Simulation summary

Crystal & Case & Theory & Remark & Result \\
\hline
amorphous multicomponent oxide with In, Ga and Zn cations in a mole ratio of 4:2:3 & 96 O atoms, defect-free, melt-quenched sample 2 & LAK on r2SCAN geometries & such values missed their lab check; a learned potential made the glass & all-site mean magnitude of C_Q (e²qQ/h) for ¹⁷O 3.38 MHz; average magnitude of C_Q(¹⁷O) for the 40 O atoms bonded to 3 metals 4.56 MHz; average magnitude of C_Q(¹⁷O) for the 56 O atoms bonded to 4 metals 2.55 MHz \\
amorphous multicomponent oxide with In, Ga and Zn cations in a mole ratio of 1:1:4 & 84 O atoms, defect-free, melt-quenched sample 2 & LAK on r2SCAN geometries & such values missed their lab check; a learned potential made the glass & all-site mean magnitude of C_Q (e²qQ/h) for ¹⁷O 2.82 MHz; average magnitude of C_Q(¹⁷O) for the 22 O atoms bonded to 3 metals 4.11 MHz; average magnitude of C_Q(¹⁷O) for the 62 O atoms bonded to 4 metals 2.37 MHz \\
amorphous InGaZnO$_4$ & 96 O atoms, defect-free, melt-quenched sample 2 & LAK on r2SCAN geometries & such values missed their lab check; a learned potential made the glass & all-site mean magnitude of C_Q (e²qQ/h) for ¹⁷O 3.44 MHz; average magnitude of C_Q(¹⁷O) for the 50 O atoms bonded to 3 metals 4.36 MHz; average magnitude of C_Q(¹⁷O) for the 45 O atoms bonded to 4 metals 2.44 MHz \\
amorphous multicomponent oxide with In, Ga and Zn cations in a mole ratio of 3:1:2 & 96 O atoms, defect-free, melt-quenched sample 2 & r2SCAN with semicore states & such values missed their lab check; a learned potential made the glass & all-site mean magnitude of C_Q (e²qQ/h) for ¹⁷O 3.21 MHz; average magnitude of C_Q(¹⁷O) for the 32 O atoms bonded to 3 metals 4.53 MHz; average magnitude of C_Q(¹⁷O) for the 64 O atoms bonded to 4 metals 2.55 MHz \\